Calculations on a bismuth-on-silicon substitution (Bi$_\text{Si}$) in InSiTe$_3$ (#162) (16.7% Bi doping) with r2SCAN+D4 (remark: doubtful) yield a M$_{tot}$ per cell of 0.500 μB and a largest local spin magnetic moment μ$_{spin}$ of 0.097 μB.
Calculations on a neutral molybdenum-site vacancy (V$_\text{Mo}$) in MoW$_2$S$_5$Te (#156) (36-site supercell) with r2SCAN+D3(BJ) (remark: doubtful: the moment doesn't fit the electron count, so bands are partly filled on this k-mesh) yield a M$_{tot}$ per cell of 2.75 μB and a largest local spin magnetic moment μ$_{spin}$ of 0.276 μB.
With r2SCAN+rVV10, we obtain for a neutral manganese-site vacancy (V$_\text{Mn}$) in MnCs$_2$F$_2$Cl$_4$ (#139) (36-site supercell) a M$_{tot}$ per cell of 13 μB and a largest local spin magnetic moment μ$_{spin}$ of 2.675 μB.
Calculations on a mercury-on-indium substitution (Hg$_\text{In}$) in InZn$_2$PN$_4$ (#31) (sublattice concentration 1/4) with SOGGA (remark: doubtful: the moment doesn't fit the electron count, so bands are partly filled on this k-mesh) yield a M$_{tot}$ per cell of 0.721 μB and a largest local spin magnetic moment μ$_{spin}$ of 0.089 μB.
Calculations on a neutral germanium-site vacancy (V$_\text{Ge}$) in a sheet of copper germanate (30-site supercell) with r2SCAN+rVV10 (remark: not the ground state) yield a M$_{tot}$ per cell of 2 μB and a largest local spin magnetic moment μ$_{spin}$ of 0.669 μB.
Calculations on a neutral oxygen interstitial defect (O$_\text{i}$) in NiCo$_2$Ru (#123) (32-site supercell) with HSE06 hybrid DFT yield a M$_{tot}$ per cell of 54.36 μB and a largest local spin magnetic moment μ$_{spin}$ of 2.310 μB.
Calculations on a gold-on-silicon substitution (Au$_\text{Si}$) (site 2 of 5) in 15R-silicon carbide (sublattice concentration 1/20) with r2SCAN meta-GGA yield a M$_{tot}$ per cell of 1 μB and a largest local spin magnetic moment μ$_{spin}$ of 0.178 μB.
Calculations on a neutral O vacancy (3-fold site) in NaAgN2O4 (Fdd2) (32-atom cell) with WC yield a M$_{tot}$ per cell of 2 μB and a largest local spin magnetic moment μ$_{spin}$ of 0.997 μB.
With r2SCAN meta-GGA, we obtain for an yttrium-on-calcium substitution (Y$_\text{Ca}$) in tetragonal calcium chloride (sublattice concentration 1/8) a M$_{tot}$ per cell of 1 μB and a largest local spin magnetic moment μ$_{spin}$ of 0.486 μB.
With N12, we obtain for an antimony-on-tellurium substitution (Sb$_\text{Te}$) (site 4 of 6) in Zn$_7$SeTe$_6$ (#160) (sublattice concentration 1/18) (remark: doubtful: the moment doesn't fit the electron count, so bands are partly filled on this k-mesh) a M$_{tot}$ per cell of 0.536 μB and a largest local spin magnetic moment μ$_{spin}$ of 0.064 μB.
With r2SCAN+D4, we obtain for a neutral N vacancy (site 2 of 2) in Al6N5P (P31m) (36-atom cell) a M$_{tot}$ per cell of 1 μB and a largest local spin magnetic moment μ$_{spin}$ of 0.112 μB.
With WC, we obtain for Pd substituting for Al in YAlO3 (Pnma) (25% Pd) a M$_{tot}$ per cell of 1 μB and a largest local spin magnetic moment μ$_{spin}$ of 0.575 μB.
Calculations on a palladium-on-nickel substitution (Pd$_\text{Ni}$) in HNiOF (#160) (sublattice concentration 1/7) with mTASK yield a M$_{tot}$ per cell of 14 μB and a largest local spin magnetic moment μ$_{spin}$ of 1.766 μB.
With r2SCAN meta-GGA, we obtain for a phosphorus-on-oxygen substitution (P$_\text{O}$) (site 1 of 6) in CoI$_2$O$_6$ (#4) (sublattice concentration 1/24) a M$_{tot}$ per cell of 11 μB and a largest local spin magnetic moment μ$_{spin}$ of 2.627 μB.
With DFT (PBEsol), we obtain for an indium-on-strontium substitution (In$_\text{Sr}$) in strontium aluminum niobate (#225) (sublattice concentration 1/8) a M$_{tot}$ per cell of 1 μB and a largest local spin magnetic moment μ$_{spin}$ of 0.423 μB.
Calculations on a zinc-on-gallium substitution (Zn$_\text{Ga}$) in Ga$_2$AgLiS$_4$ (#121) (sublattice concentration 1/8) with HSE06 hybrid DFT (remark: doubtful) yield a M$_{tot}$ per cell of 1 μB.